| Formula | System | Theory | Remark | Oxygen-17 quadrupolar coupling C_Q [MHz] |
|---|---|---|---|---|
| amorphous phase of InGaZnO4 (3 K/ps quench) | O atom (bonded to 2 In and 2 Zn; 3.48 Å from the defect) at interstitial H (charge -1; as H on metal; nearest metals Zn at 1.8 Å, In at 1.9 Å, Zn at 2.5 Å, In at 3.4 Å and Zn at 3.5 Å) | LAK on r2SCAN geometries | such values missed their lab check; a learned potential made the glass; usually not the lowest form at this charge; includes a lasting rearrangement of the glass | 1.55 |
| amorphous In-Ga-Zn oxide (In:Ga:Zn = 5:1:6) | O atom (bonded to 1 In and 2 Zn; 1.72 Å from the defect) at interstitial H (charge +1; as a hydroxyl; nearest metals In at 2.5 Å, In at 2.7 Å, In at 2.7 Å, Zn at 2.8 Å and Zn at 3.0 Å) | LAK on r2SCAN geometries | such values missed their lab check; a learned potential made the glass | 4.10 |